Computed values

| formula | symmetry | case | method | remark | result | observed |
|---|---|---|---|---|---|---|
| wurtzite ZnTe | P63mc | - | r2SCAN | doubtful: the differences between the cells may be largely numerical noise or rounding | directionally averaged lattice thermal conductivity κL at 300 K 17.63 W/(m K); lattice thermal conductivity perpendicular to the c axis at 300 K 17.48 W/(m K); κph ∥ c at 300 K 17.94 W/(m K); isotopically pure lattice thermal conductivity κ_pure at 300 K, averaged over x, y and z 18.29 W/(m K) | ZnTe (F-43m): thermal conductivity = 18 W/(m K) (300 K, lattice part); ZnTe (cubic, F-43m): thermal conductivity = 0.18 W/(cm K) (300 K) |
| beta-Ga2O3 | C2/m, #12 | (001) plane strained biaxially by -1.5% | PET-OMAD-S (machine-learned potential) | - | directionally averaged lattice thermal conductivity κL at 300 K 17.46 W/(m K); isotopically pure lattice thermal conductivity κ_pure at 300 K, averaged over x, y and z 17.66 W/(m K) | unstrained Ga2O3 (β, C2/m): thermal conductivity = 21 W/(m K) |
| Zn3Mg2O5 | I-4m2, #119 | at 3 gigapascals | PET-OMAD-S+D3(BJ) (machine-learned potential) | - | directionally averaged lattice thermal conductivity κL at 300 K 24.24 W/(m K); lattice thermal conductivity perpendicular to the c axis at 300 K 29.18 W/(m K); isotopically pure lattice thermal conductivity κ_pure at 300 K, averaged over x, y and z 25.87 W/(m K) | - |
| wurtzite AlN | P63mc | -2.4% biaxial strain in the (10-10) plane | PET-OMat-S+D3(BJ) (machine-learned potential) | - | directionally averaged lattice thermal conductivity κL at 300 K 361.5 W/(m K); lattice thermal conductivity perpendicular to the c axis at 300 K 368.1 W/(m K); κph ∥ c at 300 K 348.2 W/(m K); isotopically pure lattice thermal conductivity κ_pure at 300 K, averaged over x, y and z 362.0 W/(m K) | unstrained AlN (P63mc): thermal conductivity = 260 W/(m K) (substrate ceramic); unstrained AlN (hexagonal, P63mc): thermal conductivity = 285 W/(m K); unstrained AlN (wurtzite, P63mc): thermal conductivity = 180 W/(m K) (ceramic) |
| AlGaSb2 | R3m | 4 + 4 superlattice | PET-MAD-S 1.6 (machine-learned potential) | - | directionally averaged lattice thermal conductivity κL at 300 K 32.55 W/(m K); lattice thermal conductivity perpendicular to the c axis at 300 K 35.42 W/(m K); κph ∥ c at 300 K 26.81 W/(m K); isotopically pure lattice thermal conductivity κ_pure at 300 K, averaged over x, y and z 33.13 W/(m K) | - |
| Ag2InGaO4 | R-3m | 2 + 2 superlattice | PBEsol | - | directionally averaged lattice thermal conductivity κL at 300 K 11.77 W/(m K); lattice thermal conductivity perpendicular to the c axis at 300 K 10.25 W/(m K); κph ∥ c at 300 K 14.81 W/(m K); isotopically pure lattice thermal conductivity κ_pure at 300 K, averaged over x, y and z 11.85 W/(m K) | - |
| InGa2AlAs4 | P3m1 | - | PET-MAD-S 1.6 (machine-learned potential) | - | directionally averaged lattice thermal conductivity κL at 300 K 20.89 W/(m K); lattice thermal conductivity perpendicular to the c axis at 300 K 24.24 W/(m K); κph ∥ c at 300 K 14.19 W/(m K); isotopically pure lattice thermal conductivity κ_pure at 300 K, averaged over x, y and z 21.12 W/(m K) | - |
| SrBaF4 | P4/mmm, #123 | (1+1) SL | r2SCAN | - | directionally averaged lattice thermal conductivity κL at 300 K 5.789 W/(m K); lattice thermal conductivity perpendicular to the c axis at 300 K 6.123 W/(m K); κph ∥ c at 300 K 5.121 W/(m K); isotopically pure lattice thermal conductivity κ_pure at 300 K, averaged over x, y and z 5.800 W/(m K) | - |
| YLaO3 | P-3m1, #164 | (2+2) SL | PET-OMat-S (machine-learned potential) | - | directionally averaged lattice thermal conductivity κL at 300 K 2.370 W/(m K); lattice thermal conductivity perpendicular to the c axis at 300 K 2.440 W/(m K); κph ∥ c at 300 K 2.231 W/(m K); isotopically pure lattice thermal conductivity κ_pure at 300 K, averaged over x, y and z 2.371 W/(m K) | - |
| Ge7Si9 | P3m1 | - | PET-OMat-S (machine-learned potential) | - | directionally averaged lattice thermal conductivity κL at 300 K 53.19 W/(m K); lattice thermal conductivity perpendicular to the c axis at 300 K 63.08 W/(m K); κph ∥ c at 300 K 33.41 W/(m K); isotopically pure lattice thermal conductivity κ_pure at 300 K, averaged over x, y and z 60.79 W/(m K) | - |
| NaCsSe | P-6m2, #187 | - | r2SCAN | - | directionally averaged lattice thermal conductivity κL at 300 K 0.947 W/(m K); lattice thermal conductivity perpendicular to the c axis at 300 K 1.026 W/(m K); κph ∥ c at 300 K 0.788 W/(m K); isotopically pure lattice thermal conductivity κ_pure at 300 K, averaged over x, y and z 0.951 W/(m K) | - |
| Cd8Se3Te5 | P3m1, #156 | - | PET-OMAD-S (machine-learned potential) | - | directionally averaged lattice thermal conductivity κL at 300 K 3.292 W/(m K); lattice thermal conductivity perpendicular to the c axis at 300 K 3.382 W/(m K); κph ∥ c at 300 K 3.113 W/(m K); isotopically pure lattice thermal conductivity κ_pure at 300 K, averaged over x, y and z 3.330 W/(m K) | - |